Task: estimate the r²SCAN+rVV10 result for the reaction Ga(CH3)3(g) → Ga(CH3)2* + CH3* (dissociative adsorption) at the two atoms of one dimer (bare As and bare As) on clean β2(2×4)-reconstructed GaAs(001) (top-layer dimer, 2.55 nm² cell).
Answer: bond distance of the new Ga-As bond in the product state 2.48 angstrom and bond distance of the new C-As bond in the product state 1.97 angstrom